Computed values

Within DFT-r2SCAN, tetragonal Sc4Zn intermetallic (I4/mmm, tetragonal) is found to have a volume per atom of 22.7 Å³/atom.